First-principles data

[PBEsol on HSE06 geometries] monoclinic HfO2 (P2_1/c, monoclinic), substitutional C impurity at the O site paired with a vacant O site, charge +1, spin 1/2, on the O site with 4 Hf at a mean 2.20 Å and the O site with 3 Hf at a mean 2.08 Å, about C1 symmetry, nucleus: Hf with 6 O at 2.05 to 2.23 Å and 1 C at 2.34 Å, 2.34 Å from the atom with the most spin (remark: this charge is never the stable one; the isotropic part lacks core polarization): isotropic ¹⁷⁷Hf hyperfine coupling a = 63.1 MHz, axial ¹⁷⁷Hf hyperfine coupling b (A∥ = a + 2b) = 11.3 MHz
[r2SCAN+rVV10] free-standing (110) slab of polar orthorhombic (Pca21) Hf0.5Zr0.5O2 with 8 cation layers, P ∥ c, alternating Hf/Zr planes, 3 HF(ads)/37 Å² on each face (remark: not checked against measurements): effective coordination number in cation layer 1 (counted from the surface, mean of both faces) = 6.5, effective coordination number in cation layer 2 (counted from the surface, mean of both faces) = 6.5, effective coordination number in cation layer 3 (counted from the surface, mean of both faces) = 6.7, effective coordination number in cation layer 4 (counted from the surface, mean of both faces) = 6.7
[HSE06 on r2SCAN+rVV10 geometries] the 180° domain wall on (100) in polar orthorhombic (Pca21) Hf0.5Zr0.5O2, with the tetragonal pattern kept and the polar layers in register, cations ordered in planes that alternate along c (remark: not checked against measurements; the cell's two walls differ): wall energy = 197.5 mJ/m², barrier for the whole wall to move one step (with oxygen staying in its cation tetrahedron) = 102.8 mJ/m²
[DFT-HSE06] Re on W's site in free-standing monolayer WSe2 (2H) under 4% biaxial tension (remark: depends on the cell's size; such values missed their lab check): transition level above valence band (+1/0) = 0.90 eV, transition level below conduction band (+1/0) = 0.59 eV, transition level relative to the vacuum level (+1/0) = -4.69 eV, transition level above valence band (0/-1) = 1.63 eV, transition level below conduction band (0/-1) = -0.15 eV, transition level relative to the vacuum level (0/-1) = -3.96 eV
[HSE06 on r2SCAN+rVV10 geometries] antiparallel bilayer of ZrS2 on H-MoTe2 in AbA CbA stacking, stacking sequence read from the bottom up, capital letters denote anions, lattice-matched by strain (remark: not checked against measurements): valence band maximum relative to the vacuum above (at K) = -5.450 eV, share of the valence band maximum on layer 1 from the bottom = 100 %, share of the valence band maximum on layer 2 from the bottom = 0.00 %, conduction band minimum relative to the vacuum above (at M) = -5.223 eV, share of the conduction band minimum on layer 1 from the bottom = 3 %, share of the conduction band minimum on layer 2 from the bottom = 97 %
[HSE06-D3(BJ)//r2SCAN+rVV10] Ge(110) surface with each topmost Ge atom bonded to one H atom, etch step (*Ge)(*GeH)2GeH + HBr(g) → (*Ge)(*GeH)2GeBr + H2(g) (HBr replacing H), 1.36 nm² slab model (remark: its k-points omit Γ, so the gap may be too wide): lowest unoccupied level of the slab (after the step, with any gaseous product gone, relative to vacuum) = -2.93 eV
[ωB97M-V/C-PCM//B3LYP-D4] aqueous GeH2(SiH3)-SiH3 + NH3 reaction (Ge–Si cleavage, SiGe cluster model), explicit solvation by 3 extra waters, 1 molar etchant, direct channel, not via an adduct (remark: this method missed its lab check; no saddle was found, so a constrained structure stands in for it): Gibbs energy of the first transition state relative to the separated reactants (Ge-N forms and Ge-Si breaks, 25 °C) = 177.5 kJ/mol
[detailed balance with unit sticking on optB88-vdW//rev-vdW-DF2] SiCl3F adsorbed on Si-terminated C49-TiSi2(021) (axes a < c < b) (remark: the same calculation in rev-vdW-DF2 missed its lab check on binding energies): log10 of the desorption rate constant in s⁻¹ (200 °C) = 12.0, log10 of the desorption rate constant in s⁻¹ (300 °C) = 12.6, log10 of the desorption rate constant in s⁻¹ (400 °C) = 13.0
[DFT-HSE06] a Ge dangling bond (backed by three Ge) near the interface of Al2O3 on Ge(001), 0.7 Å into the Ge from interface 1, the upper (001) face of Ge against Al2O3, total charge +1, reaction: Ge-H + H on an anion → bare Ge + H2 (remark: one path at one site in one model; an end point may not be fully relaxed; the reactants have a lower arrangement; not checked against measurements): forward barrier = 2.30 eV
[DFT-r2SCAN] extra Mo atom in organosilicate glass (SiCOH) with one methyl group to each Si, q = 0 e, averaged over the simulation cells (remark: the glass is a bond-switching model): Bader charge of Mo (at the start of migration) = 1.02 e, net spin moment (at the start of migration) = 4 μB, distance from Mo to its nearest atom (at the start of migration) = 1.74 Å, strain energy of the glass (at the start of migration) = 5.19 eV
[DFT-r2SCAN] amorphous multicomponent oxide with In, Ga and Zn cations in a mole ratio of 1:4:1, O atom (bonded to 2 Ga and 1 Zn; 3.18 Å from the defect) at an O vacancy holding one H (charge +1; as H on metal; the missing O was bonded to 1 In and 2 Ga; nearest metals Ga at 1.9 Å, In at 2.5 Å, Ga at 2.9 Å, Ga at 2.9 Å and Ga at 3.3 Å) (remark: such values missed their lab check; a learned potential made the glass): quadrupole coupling C_Q of ¹⁷O = 5.99 MHz, field-gradient asymmetry η = 0.20
[optB88-vdW//rev-vdW-DF2] SiF3N(CH3)2 on Co/Si-terminated CoSi(100) (remark: the same calculation in rev-vdW-DF2 missed its lab check): adsorption energy (negative if bound) = -0.99 eV, formation energy (against CH4(g), NH3(g), SiH4(g), HF(g) and H2(g)) = -3.78 eV
[r2SCAN with half a core hole] amorphous Ga2O3, O atom (neighbours Ga at 1.83 Å (which has 4 O), Ga at 1.90 Å (5 O), Ga at 1.99 Å (5 O)), defect-free, quenched sample 2, 1 eV broadening, energy scale calibrated to ZnO's measured peak (remark: such values missed their lab check; a learned potential made the glass): onset of the O K-edge absorption (where the cross-section reaches 0.25 Mb) = 532.69 eV, centroid of the O K-edge absorption (over 528 to 548 eV) = 539.51 eV, peak energy of the O K-edge absorption (1st of 3 peaks) = 534.7 eV, peak energy of the O K-edge absorption (2nd of 3 peaks) = 540.3 eV, peak energy of the O K-edge absorption (3rd of 3 peaks) = 545.6 eV
[RPBE] D022 Al3Ti (I4/mmm, tetragonal): change in relaxed volume from rev-vdW-DF2's = 2.9 %
[ωB97X-D3(BJ)] gaseous MoCl5(SMe)⁻, doublet, anion of: pentachloro(methanethiolato)molybdenum: highest Hirshfeld spin population on one Cl atom = 0.07, Hirshfeld spin population on the methanethiolato ligand = -0.15
[DFT-r2SCAN] amorphous multicomponent oxide with In, Ga and Zn cations in a mole ratio of 3:1:1, In atom (bonded to 6 O; 3.24 Å from the defect) at an O vacancy (charge 0; the missing O was bonded to 3 In; nearest metals In at 1.7 Å, In at 1.8 Å, In at 2.2 Å, In at 3.2 Å and Ga at 3.6 Å) (remark: not checked against measurements; a learned potential made the glass; with the core hole its sign may differ): initial-state In 1s binding-energy shift (relative to its element's mean in the defect-free film) = -0.12 eV, initial-state In 1s binding-energy shift (relative to the same atom without the defect) = 0.01 eV
[binary-encounter-Bethe (BEB) theory on Hartree-Fock orbitals with an ωB97M-V threshold] gaseous SiFClI, name: chlorofluoroiodosilyl radical (remark: not checked against measurements): total electron-impact ionization cross section at 10 eV = 0.140 Å², total electron-impact ionization cross section at 12 eV = 0.718 Å², total electron-impact ionization cross section at 15 eV = 2.24 Å², total electron-impact ionization cross section at 20 eV = 4.89 Å², total electron-impact ionization cross section at 30 eV = 8.40 Å², total electron-impact ionization cross section at 50 eV = 11.0 Å²
[HISS] β-Si3N4, substitutional P impurity at the N site, N site with 3 Si ligands, mean bond length 1.74 Å, net spin moment 1 μB when the charge is -1 and 0 μB when it is -2, metastable geometry at charge -1 (remark: one charge is never the lowest (negative U); such values missed their lab check): emission width at 0 K (electron capture at charge -1) = 0.60 eV, emission width at 0 K (hole capture at charge -2) = 0.55 eV
[ωB97X-D3(BJ)] gas-phase insertion pathway from ScBr3 + SiH2 to Sc(SiH2Br)Br2 (remark: the bond is only partly broken in the product): Hirshfeld charge on the Sc in the product = 0.40 e, Hirshfeld charge on the Si in the product = 0.16 e
[vdW-DF2] SiMe3(NEt2) adsorbed on W(110), with half a layer of O in threefold hollows (2×1), undissociated, 0.88 molecules/nm² (remark: not checked against measurements): adsorption energy (negative if bound) = -0.70 eV
[r2SCAN-D4//PBE0-D3(BJ)] gas-phase reaction PCl2(OMe) → PCl2 + OMe (remark: not checked against measurements): bond dissociation enthalpy at 298 K = 335.9 kJ/mol
[r2SCAN+rVV10] bulk ZnCl2 (Pna21), etch reaction ZnCl2(s) + HNMe2(g) → ZnCl(NMe2)(g) + HCl(g): overall reaction energy per atom removed = 2.88 eV
[DFT-r2SCAN] a-In2O3, In atom (neighbours O at 2.09, 2.12, 2.14, 2.22, 2.33 and 2.34 Å; nearest metal In at 3.37 Å; 2.57 Å from the defect) at interstitial H (charge +1; as a hydroxyl; nearest metals In at 2.5 Å, In at 2.6 Å, In at 2.7 Å, In at 2.8 Å and In at 3.0 Å) (remark: such values missed their lab check, which had only other elements; a learned potential made the glass): quadrupole coupling C_Q of ¹¹⁵In = -209 MHz, field-gradient asymmetry η = 0.58
[r2SCAN+rVV10] Al0.75Sc0.25N (wurtzite), Hf content 6.25% of cation sites, compensating cation vacancies 2.08% of cation sites, fully relaxed, single Al32Sc12Hf3N48 SQS, single domain (remark: not checked against measurements): elastic constant C11 = 306 GPa, elastic constant C12 = 154 GPa, elastic constant C13 = 128 GPa, elastic constant C33 = 219 GPa, elastic constant C44 = 107 GPa
[PBEsol on HSE06 geometries] wurtzite GaN (P63mc), Cu on Ga's site, charge -1, spin 1/2, about Cs symmetry, nucleus: N with 3 Ga at 1.90 to 1.92 Å and 1 Cu at 2.04 Å, 2.04 Å from the atom with the most spin, mean of 2 alike (remark: not a gapped ground state in this method): isotropic ¹⁴N hyperfine coupling a = 3.94 MHz, axial ¹⁴N hyperfine coupling b (A∥ = a + 2b) = 2.71 MHz, quadrupole coupling eQVzz/h of ¹⁴N = -0.96 MHz, net spin on the atom (in its Voronoi cell) = 0.062 electrons
[RPBE//rev-vdW-DF2] MoOCl2 adsorbate on a tetragonal MoSi2(112) slab with Si termination and a pre-existing O adlayer of 12.1 atoms nm⁻², lateral cell area: 1.24 nm² (remark: the same calculation in rev-vdW-DF2 missed its lab check on clean surfaces; the surface itself rearranges; the layer rearranges into a higher form than its reference, and a lower one may exist; an adsorbed state may be short-lived; the layer has a lower arrangement that the search missed; may include a further rebuilding of the surface): adsorption energy (negative if bound) = 0.52 eV, change in adsorption energy from the clean surface (positive if weaker) = 3.10 eV
[ωB97M-V/SMD//B3LYP-D4] aqueous Si-H hydrolysis of the SiGe model cluster Si(GeH3)3-H by H2O, 3 additional explicit water molecules, pure water, associative mechanism (remark: this method missed its lab check; the change with temperature is unreliable): Gibbs energy barrier at 80 °C (largest rise from the reactants or any minimum reached first) = 153.9 kJ/mol, log10 of the Eyring rate per bond in s⁻¹ (80 °C, in pure water) = -9.9, Gibbs energy barrier at 160 °C (largest rise from the reactants or any minimum reached first) = 167.9 kJ/mol, log10 of the Eyring rate per bond in s⁻¹ (160 °C, in pure water) = -7.3
[r2SCAN on HSE06 geometries] 4H-SiC, substitutional N impurity at the C site paired with a substitutional P impurity at the C site, 4H polytype, charge +1, spin 1/2, on the hexagonal site of C and the hexagonal site of C, about C1 symmetry, nucleus: Si with 4 C at 1.87 to 1.89 Å, 2.76 Å from the atom with the most spin (remark: sensitive to the k-mesh; the isotropic part lacks core polarization): isotropic ²⁹Si hyperfine coupling a = -27.1 MHz, axial ²⁹Si hyperfine coupling b (A∥ = a + 2b) = -0.91 MHz
[r2SCAN+rVV10] EtOH adsorbed on bare Mo(110), coverage 0.89 per nm², intact (remark: this method missed its lab check): adsorption energy (negative if bound) = -1.09 eV
[r2SCAN+rVV10] 5-atom Mo nucleus on a Cu(100) substrate, before reaction with the surface (remark: this method missed its lab check; rests on an intact structure that is metastable against reacting with the surface; the program warned about an electronic state): energy of the heaped or upright form less the flat-lying form = -0.04 eV
[HSE06 on r2SCAN geometries] low-density a-InGaZnO4 (ρ = 5.53 g/cm³), O atom (bonded to 1 In and 3 Zn; 2.46 Å from the defect) at an O vacancy holding one H (charge +1; as H on metal; the missing O was bonded to 1 Ga and 2 Zn; nearest metals Ga at 1.7 Å, Zn at 1.8 Å, Zn at 2.4 Å, Zn at 3.3 Å and Zn at 3.4 Å) (remark: such values missed their lab check; a learned potential made the glass): quadrupole coupling C_Q of ¹⁷O = -3.44 MHz
[transition-state theory on rev-vdW-DF2//r2SCAN+rVV10] bare TiN(100) surface, reaction MoOF4 → MoOF3* + F*, 1.16 nm² slab cell, gas phase at 10 Pa (remark: this method missed its lab check on sticking probabilities): Arrhenius activation energy of the reaction from the adsorbed state (250 °C) = 0.91 eV, log10 of the rate constant of the reaction from the adsorbed state in s⁻¹ (250 °C) = 3.7, log10 of the reverse rate constant in s⁻¹ (250 °C) = 0.3, log10 of the forward rate per site in s⁻¹, ignoring the reverse reaction (250 °C) = 3.6